Simulation summary

FeAs2 (iron diarsenide) (Pnnm, no. 58) was studied in Boltzmann transport with scattering in proportion to the density of states (r2SCAN's bands fitted to HSE06's, with spin-orbit coupling), where its n-type Seebeck coefficient S (n = 10²¹ cm⁻³, T = 600 K, τ⁻¹ ∝ DOS) equals -61 μV/K and its Seebeck coefficient at 600 K and a hole concentration of 10²¹ cm⁻³ with a scattering rate proportional to the density of states equals 12 μV/K.

3R-copper aluminum oxide (temperature: 600, doping: 21) was studied in scattering in proportion to the density of states in r2SCAN with spin-orbit coupling, where its n-type Seebeck coefficient S (n = 10²¹ cm⁻³, T = 600 K, τ⁻¹ ∝ DOS) equals -14 μV/K and its Seebeck coefficient at 600 K and a hole concentration of 10²¹ cm⁻³ with a scattering rate proportional to the density of states equals 322 μV/K.

Ni5Ti4Li4Ge5 (I-4, no. 82) (temperature: 600, bands: hse06, doping: 21) was studied in Boltzmann transport with scattering in proportion to the density of states (r2SCAN's bands fitted to HSE06's, with spin-orbit coupling), where its n-type Seebeck coefficient S (n = 10²¹ cm⁻³, T = 600 K, τ⁻¹ ∝ DOS) equals -118 μV/K and its Seebeck coefficient at 600 K and a hole concentration of 10²¹ cm⁻³ with a scattering rate proportional to the density of states equals 117 μV/K.

Ni3Zn2O8 (C2/m, no. 12) was studied in Boltzmann transport with scattering in proportion to the density of states (r2SCAN's bands fitted to HSE06's, with spin-orbit coupling), where its n-type Seebeck coefficient S (n = 10²¹ cm⁻³, T = 600 K, τ⁻¹ ∝ DOS) equals -81 μV/K and its Seebeck coefficient at 600 K and a hole concentration of 10²¹ cm⁻³ with a scattering rate proportional to the density of states equals 177 μV/K.

CuLiTe (I-4c2, no. 120) (temperature: 600, bands: hse06, doping: 21) was studied in Boltzmann transport with scattering in proportion to the density of states (r2SCAN's bands fitted to HSE06's, with spin-orbit coupling), where its n-type Seebeck coefficient S (n = 10²¹ cm⁻³, T = 600 K, τ⁻¹ ∝ DOS) equals -12 μV/K and its Seebeck coefficient at 600 K and a hole concentration of 10²¹ cm⁻³ with a scattering rate proportional to the density of states equals 34 μV/K.

Within scattering in proportion to the density of states in r2SCAN with spin-orbit coupling, RhPTe (P2_13, no. 198) (temperature: 600, doping: 21) is found to have an n-type Seebeck coefficient S (n = 10²¹ cm⁻³, T = 600 K, τ⁻¹ ∝ DOS) of -132 μV/K and a Seebeck coefficient at 600 K and a hole concentration of 10²¹ cm⁻³ with a scattering rate proportional to the density of states of 25 μV/K.

SrO2 (strontium peroxide) (Pna2_1, no. 33) was studied in Boltzmann transport with scattering in proportion to the density of states (r2SCAN's bands fitted to HSE06's, with spin-orbit coupling), where its n-type Seebeck coefficient S (n = 10²¹ cm⁻³, T = 600 K, τ⁻¹ ∝ DOS) equals -207 μV/K and its Seebeck coefficient at 600 K and a hole concentration of 10²¹ cm⁻³ with a scattering rate proportional to the density of states equals 196 μV/K.

Rh3IrP4Te4 (R3) (temperature: 600, bands: hse06, doping: 21) was studied in Boltzmann transport with scattering in proportion to the density of states (r2SCAN's bands fitted to HSE06's, with spin-orbit coupling), where its n-type Seebeck coefficient S (n = 10²¹ cm⁻³, T = 600 K, τ⁻¹ ∝ DOS) equals -60 μV/K and its Seebeck coefficient at 600 K and a hole concentration of 10²¹ cm⁻³ with a scattering rate proportional to the density of states equals 10 μV/K.

Within Boltzmann transport with scattering in proportion to the density of states (r2SCAN's bands fitted to HSE06's, with spin-orbit coupling), PdO2 (palladium dioxide) (Pnnm, no. 58) (temperature: 600, bands: hse06, doping: 21) is found to have an n-type Seebeck coefficient S (n = 10²¹ cm⁻³, T = 600 K, τ⁻¹ ∝ DOS) of -126 μV/K and a Seebeck coefficient at 600 K and a hole concentration of 10²¹ cm⁻³ with a scattering rate proportional to the density of states of 90 μV/K.

Within Boltzmann transport with scattering in proportion to the density of states (r2SCAN's bands fitted to HSE06's, with spin-orbit coupling), orthorhombic ruthenium ditelluride (temperature: 600, bands: hse06, doping: 21) is found to have an n-type Seebeck coefficient S (n = 10²¹ cm⁻³, T = 600 K, τ⁻¹ ∝ DOS) of -70 μV/K and a Seebeck coefficient at 600 K and a hole concentration of 10²¹ cm⁻³ with a scattering rate proportional to the density of states of -13 μV/K.

cubic zinc peroxide (temperature: 600, bands: hse06, doping: 21) was studied in Boltzmann transport with scattering in proportion to the density of states (r2SCAN's bands fitted to HSE06's, with spin-orbit coupling), where its n-type Seebeck coefficient S (n = 10²¹ cm⁻³, T = 600 K, τ⁻¹ ∝ DOS) equals -237 μV/K and its Seebeck coefficient at 600 K and a hole concentration of 10²¹ cm⁻³ with a scattering rate proportional to the density of states equals 96 μV/K.

K2SbAsS4 (Pc) (temperature: 600, bands: hse06, doping: 21) was studied in Boltzmann transport with scattering in proportion to the density of states (r2SCAN's bands fitted to HSE06's, with spin-orbit coupling), where its n-type Seebeck coefficient S (n = 10²¹ cm⁻³, T = 600 K, τ⁻¹ ∝ DOS) equals -68 μV/K and its Seebeck coefficient at 600 K and a hole concentration of 10²¹ cm⁻³ with a scattering rate proportional to the density of states equals 76 μV/K.

Within Boltzmann transport with scattering in proportion to the density of states (r2SCAN's bands fitted to HSE06's, with spin-orbit coupling), ScInSe2 (R-3m) (temperature: 600, bands: hse06, doping: 21) is found to have an n-type Seebeck coefficient S (n = 10²¹ cm⁻³, T = 600 K, τ⁻¹ ∝ DOS) of -40 μV/K.

Within Boltzmann transport with scattering in proportion to the density of states (r2SCAN's bands fitted to HSE06's, with spin-orbit coupling), GeSi2 (R-3, no. 148) (temperature: 600, bands: hse06, doping: 21) is found to have an n-type Seebeck coefficient S (n = 10²¹ cm⁻³, T = 600 K, τ⁻¹ ∝ DOS) of -57 μV/K and a Seebeck coefficient at 600 K and a hole concentration of 10²¹ cm⁻³ with a scattering rate proportional to the density of states of 16 μV/K.

beta-platinum dioxide (temperature: 600, bands: hse06, doping: 21) was studied in Boltzmann transport with scattering in proportion to the density of states (r2SCAN's bands fitted to HSE06's, with spin-orbit coupling), where its n-type Seebeck coefficient S (n = 10²¹ cm⁻³, T = 600 K, τ⁻¹ ∝ DOS) equals -200 μV/K and its Seebeck coefficient at 600 K and a hole concentration of 10²¹ cm⁻³ with a scattering rate proportional to the density of states equals 188 μV/K.

PbSrBa2Te4 (Pmma, no. 51) (temperature: 600, bands: hse06, doping: 21) was studied in Boltzmann transport with scattering in proportion to the density of states (r2SCAN's bands fitted to HSE06's, with spin-orbit coupling), where its n-type Seebeck coefficient S (n = 10²¹ cm⁻³, T = 600 K, τ⁻¹ ∝ DOS) equals -47 μV/K and its Seebeck coefficient at 600 K and a hole concentration of 10²¹ cm⁻³ with a scattering rate proportional to the density of states equals 88 μV/K.